Computed values

Calculations on Mo5Zr (P4/mmm, tetragonal) with r²SCAN yield an elastic constant C33 of 360.8 GPa, an elastic constant C44 of 78.74 GPa, a Poisson's ratio (Hill average) of 0.309, a longitudinal speed of sound in a polycrystal of 6.068 km/s, a transverse speed of sound in a polycrystal of 3.188 km/s and an elastic Debye temperature of 416.4 K.

Calculations on Cd6S5Se (C222, orthorhombic) with r²SCAN (remark: without LO-TO splitting) yield a highest zone-center phonon of 285 cm-1.

With PET-OMAD-S (machine-learned potential), we obtain for Al2B (P6_3/mmc, hexagonal) (remark: doubtful: it includes the strain energy of another functional's geometry) a formation energy of 0.26 eV/atom.

Calculations on Zn2LaAs2 (P-3m1) with SevenNet-l3i5 (machine-learned potential) yield an elastic constant C44 of 23.66 GPa, a Poisson's ratio (Hill average) of 0.334, a longitudinal speed of sound in a polycrystal of 3.990 km/s, a transverse speed of sound in a polycrystal of 1.992 km/s and an elastic Debye temperature of 235.6 K.